First-principles data

According to rVV10, Ga3TeSe2 (Cm) (-1% biaxial strain in the (001) plane) has a volume of 27 Å³ per atom.
At the HSE06 level, Cs<sub>2</sub>AuBr (Cmcm, orthorhombic) shows a volume of 47 Å³ per atom.